Computed values

With TASK, we obtain for an O vacancy near the interface of SiO2 on Si3N4 (0.2 Å into the amorphous Si3N4 from interface 1, at a site bonded to 2 Si) (remark: one site in one model; one charge is only metastable; the defect moves or rebonds away from this site; the same calculation in HSE06 missed its lab check) a thermodynamic transition level ε(+1/0) relative to the valence band maximum of amorphous Si3N4 of -1.13 eV.